Computed values

With PBEsol, we obtain for a sodium dopant on an indium site in InGaZnO4 in R3m, rhombohedral (1 in every 7 substituted) a substitution energy of 3.89 eV.
Calculations on neutral copper in an interstitial position in ZrVO4 in P2/c, monoclinic (24-site supercell) with r2SCAN+D3(BJ)-ATM yield a total spin moment m_s of the cell of 5 μB and a highest spin magnetic moment among all atomic sites of 1.385 μB.
With r2SCAN, we obtain for a selenium dopant on a bromine site in CsBeBr3 in R3m, rhombohedral (1 in every 27 substituted) a unit cell dimension a of 7.561 Å, a c of 10.73 Å, a mean nearest-neighbor distance d_NN of the dopant site of 2.089 Å and a ΔV/V (per-atom volumes) of -0.223 %.
Calculations on AgAu3Al4S2Te6 in P1, triclinic with PBEsol yield a mean atomic volume of 27.1 Å³ per atom.
Calculations on the (001) surface of alpha-cristobalite SiO2 in P41212 (7.0 Å film) with HSE06 yield a CBM depth below vacuum of 3.90 eV. In experiments on SiO2 (amorphous), the electron affinity is 0.9 eV (298 K).
Calculations on a sulfur dopant on a selenium site (next to 3 Mg and 3 Pb) in MgPbSe2 in C2/m, monoclinic (1 in every 16 substituted) with HSE12s yield a calculated width of the largest electronic gap close to E_F of 1.227 eV and a calculated energy separation between the highest filled and lowest empty states of 1.227 eV.
Calculations on the (110) surface of Mg3Gd in Fm-3m, cubic (7.7 Å thick film) with PBEsol+U (remark: not the ground state; doubtful: it includes the strain energy of another functional's geometry) yield a specific surface energy of 0.97 J m-2.
With r2SCAN+D3(BJ), we obtain for a sheet of HfNbSnS6 in P312, trigonal (1-layer slab) a work function Φ of 5.77 eV.
Calculations on the (110) surface of SnGe2Si2 in C2/m (8.0 Å film, hydrogen-capped) with LDA yield a VBM depth below vacuum of 4.91 eV.
With r2SCAN, we obtain for the (010) surface of NbW4Mo in Amm2 (6.3 Å film) a mean NN distance of 2.530 Å, a film thickness measured between the outermost atomic centers of 4.762 Å and a shortest nearest-neighbor distance of 2.434 Å.
With PET-OMat-S (machine-learned potential), we obtain for a neutral gallium monovacancy in RuNiGaAl in Pmmm, orthorhombic (32-atom cell, chemical potentials of the pure elements) an energy of formation of 2.01 eV.
Calculations on Y4AuAl3 in P4/mmm, tetragonal with HSE06 yield an electronic DOS in a window of about ±0.2 eV centered on the Fermi energy of 0.481 states/eV per atom.